DFT results

Calculations on B2S3 [Cmc21] with PBEsol yield a CBM effective mass of 0.50 m_e. Calculations on ordered CdBr₁.₂₅Cl₀.₇₅ [Pm] with r²SCAN+D4 yield a CBM effective mass of 0.33 m_e. Calculations on the potassium lanthanum silver iodide K₂LaAgI₆ [P-3m1] with HSE06 yield a CBM effective mass of 0.68 m_e. Calculations on Cd2Zn2SSe3 [R3m] with r²SCAN+D3(BJ)+SOC yield a CBM effective mass of 0.12 m_e. With r²SCAN, we obtain for Cu₂ZnSiS₂Se₂ [Fmm2] a CBM effective mass of 0.19 m_e. Calculations on KLiS [P4/nmm] with LDA yield a CBM effective mass of 0.34 m_e. Calculations on CsRbHCl [R3m] with PBEsol yield a CBM effective mass of 0.50 m_e. With r²SCAN, we obtain for IrPTe [Pca2₁] a CBM effective mass of 0.61 m_e. With r²SCAN+D3(BJ), we obtain for AlSbSiSe [P3m1] (remark: doubtful: two programs disagree under rev-vdW-DF2) a CBM effective mass of 0.42 m_e. Calculations on Y₂OSeF₂ [R-3m] with PBEsol yield a CBM effective mass of 1.06 m_e. Calculations on In₂GeS [I-42d] with HISS yield a CBM effective mass of 0.07 m_e. With HLE16, we obtain for YScAs2O8 [I-4m2] a CBM effective mass of 0.86 m_e.